Ru substituting for W at the (211) twin boundary in C11b WSi2 (most stable site, one solute atom per 0.85 nm²) was studied in DFT (r2SCAN), where its smallest Ru-Si spacing around the Ru solute equals 2.48 Å, its smallest Ru-W spacing around the Ru solute equals 3.07 Å, its q_Bader of the Ru solute equals -0.75 e and its Voronoi volume of the Ru solute equals 13.7 Å³.